Calculated properties

At the r2SCAN level, TiMnGe (P-62m) shows a highest magnetic moment on any atom of 3.38 μ_B, a magnetization of 0.66 T, an absolute DOS spin polarization at E_F of 21 % and a magnetic energy difference ΔE = E_other − E_FM (lowest-energy other order) of 59 meV per magnetic atom.
At the r2SCAN+rVV10 level, CrCoS2 (R3m, No. 160) shows a highest magnetic moment on any atom of 2.84 μ_B, a magnetization of 0.18 T, an absolute DOS spin polarization at E_F of 100 % and a magnetic energy difference ΔE = E_other − E_FM (lowest-energy other order) of -14.5 meV per magnetic atom.
At the r2SCAN+U level, K2CoVO5H (P2_1, No. 4) shows a highest magnetic moment on any atom of 2.46 μ_B and a magnetic energy difference ΔE = E_other − E_FM (lowest-energy other order) of -19 meV per magnetic atom.
According to r2SCAN, TlEu (Pm-3m, No. 221) has a highest magnetic moment on any atom of 6.93 μ_B, a magnetization of 0.00 T, an absolute DOS spin polarization at E_F of 0.0 % and a magnetic energy difference ΔE = E_other − E_FM (lowest-energy other order) of -11 meV per magnetic atom.
According to r2SCAN+rVV10, CrInS2 (R3m, No. 160) (remark: the magnetic order is undecided) has a highest magnetic moment on any atom of 2.79 μ_B, a magnetization of 0.45 T, an absolute DOS spin polarization at E_F of 75 % and a magnetic energy difference ΔE = E_other − E_FM (lowest-energy other order) of 2.6 meV per magnetic atom.
According to r2SCAN, Pt3CoO6 (Cmmm, No. 65) has a highest magnetic moment on any atom of 2.60 μ_B, a magnetization of 0.00 T and a magnetic energy difference ΔE = E_other − E_FM (lowest-energy other order) of -6 meV per magnetic atom.
At the r2SCAN level, RhCuF6 (P312, No. 149) shows a highest magnetic moment on any atom of 0.99 μ_B, a magnetization of 0.00 T and a magnetic energy difference ΔE = E_other − E_FM (lowest-energy other order) of -18 meV per magnetic atom.
According to r2SCAN, OsU (P6_3/mmc, No. 194) has a highest magnetic moment on any atom of 2.04 μ_B, a magnetization of 0.57 T, an absolute DOS spin polarization at E_F of 49 % and a magnetic energy difference ΔE = E_other − E_FM (lowest-energy other order) of 51 meV per magnetic atom.
At the r2SCAN+U level, TiUBa2O6 (I4/mmm, No. 139) shows a highest magnetic moment on any atom of 0.93 μ_B, a magnetization of 0.00 T and a magnetic energy difference ΔE = E_other − E_FM (lowest-energy other order) of -1 meV per magnetic atom.
According to r2SCAN+U, CuFeOF3 (C2) has a highest magnetic moment on any atom of 3.87 μ_B, a magnetization of 0.00 T and a magnetic energy difference ΔE = E_other − E_FM (lowest-energy other order) of -29 meV per magnetic atom.
At the r2SCAN level, RuUSi (Pnma, No. 62) shows a highest magnetic moment on any atom of 1.89 μ_B, a magnetization of 0.00 T, an absolute DOS spin polarization at E_F of 0.0 % and a magnetic energy difference ΔE = E_other − E_FM (lowest-energy other order) of -15 meV per magnetic atom.
According to r2SCAN+rVV10, Co2Cs8S6Br3 (P1, No. 1) (remark: the magnetic order is undecided) has a highest magnetic moment on any atom of 2.27 μ_B, a magnetization of 0.00 T and a magnetic energy difference ΔE = E_other − E_FM (lowest-energy other order) of -36 meV per magnetic atom.